{"compound": "hydroxyl-covered hexagonal La2O3(0001) bearing 10.0 OH groups per square nanometer", "system": "O atom (bonded to Mo, and to La of the surface) of intact adsorbed MoO2Cl2, coverage 0.83 per nm²", "method": "r2SCAN+rVV10", "remark": "one of several forms of this termination; the surface is metastable, as it has a lower form; partly dissociated, with a bond stretched by over 18%; a bond of the surface opens", "d(O–Mo) [Å]": 1.73, "O–La(surf) bond length [Å]": 2.70, "height above the topmost non-hydrogen atom of the adsorbate-free surface [Å]": 0.5}
{"compound": "bixbyite In2O3", "space_group": "Ia-3", "system": "Mo on In's site next to interstitial O, charge 0, C1 symmetry", "method": "DFT (r2SCAN)", "O-Mo bond distance at the defect site [Å]": 1.817, "total spin magnetic moment [μ_B]": 1}